First-principles data

## tetragonal MnBa4As4 (P4_2/nmc)
HSE results
calculated band gap: 0.0 eV

## rhombohedral Bi4Ga4CdS (R3m)
HSE results
calculated band gap: 0.0 eV

## triclinic TiFe3O6 (P1)
HSE results
calculated band gap: 1.4 eV

## tetragonal PdTeI (P4_2/mmc)
HSE results
calculated band gap: 0.0 eV

## monoclinic Au2Ba3As4 (C2/m)
HSE results
calculated band gap: 0.0 eV

## monoclinic Cu2YTe3 (C2/m)
HSE results
calculated band gap: 0.0 eV

## C20H13IO2S (P-1)
HSE results
calculated band gap: 3.7 eV

## orthorhombic LiSH (Ama2)
HSE results
calculated band gap: 4.7 eV

## PdSe2Cl2 (C2/m)
HSE results
calculated band gap: 0.6 eV

## rhombohedral GaNi8Hf3 (R3m)
r²SCAN results
calculated band gap: 0.0 eV

## orthorhombic PdRhY2 (Pmc2_1)
r²SCAN results
calculated band gap: 0.0 eV

## KH3As4O12 (P1)
HSE results
calculated band gap: 5.2 eV

## monoclinic SbS2 (C2/m)
HSE results
calculated band gap: 1.4 eV

## rhombohedral Ga7Pd2Mg3 (R-3m)
r²SCAN results
calculated band gap: 0.0 eV

## orthorhombic Zn5IrZr6 (Cmmm)
r²SCAN results
calculated band gap: 0.0 eV

## rhombohedral SnSrO3 (R-3c)
HSE results
calculated band gap: 3.5 eV
measured: SnSrO3 (Pnma): band gap = 4.0 eV (approximate value)

## Bi2ZnF11 (Ibam)
r²SCAN results
calculated band gap: 0.0 eV

## monoclinic NbGaPbO5 (C2/c)
HSE results
calculated band gap: 3.4 eV

## rhombohedral TbTlNa2Cl6 (R3)
HSE results
remark: 4f levels left out
calculated band gap: 5.5 eV

## tetragonal LaOTeS2 (P4/nmm)
HSE results
calculated band gap: 0.0 eV

## monoclinic Zn6PtPd2 (C2/c)
r²SCAN results
calculated band gap: 0.0 eV

## Cs3LuSb2O6 (P-3m1)
r²SCAN results
calculated band gap: 3.0 eV

## triclinic Na3VSi4O11·H2O (P-1)
HSE results
calculated band gap: 3.4 eV

## orthorhombic C7H5IO (P2_12_12_1)
r2SCAN+rVV10 results
calculated band gap: 2.6 eV